DFT results

DFT (r2SCAN) gives Si replacing La (Si(La)) in hexagonal La₂O₃ in P-3m1, #164 (charge -1, Cs symmetry, local vibrational mode: the 2nd highest of 2) (remark: its lab check passed, but had no case like this; the structure may be metastable in r2SCAN) a ²⁸Si→³⁰Si isotope shift of the harmonic frequency for the defect's Si atom of -8.8 cm-1 and a ¹⁶O → ¹⁸O isotope shift of the harmonic frequency for an O atom 1.73 Å from the defect Si atom of -19.4 cm-1. DFT (r2SCAN) gives the B–vacancy complex (B(Ga)–V(N)) in wurtzite GaN (charge +3, Cs symmetry, local vibrational mode: the 5th highest of 9, mostly of atoms other than the defect's B, in a phonon gap) (remark: its lab check passed, but had no case like this) an isotopic shift in harmonic frequency on replacing ¹⁴N with ¹⁵N at a site 1.53 Å from the defect's B of -8.6 cm-1.